{"compound": "ScTlTe₃", "space_group": "Cmc2₁, No. 36", "method": "optB88-vdW", "remark": "doubtful: it includes the strain energy of another functional's geometry", "formation enthalpy [eV atom⁻¹]": -0.63}
{"compound": "Hg₂Zn₄SeTe₅", "space_group": "P3m1, No. 156", "method": "TASK", "hole conductivity effective mass (directional harmonic mean) [m_e]": 0.226}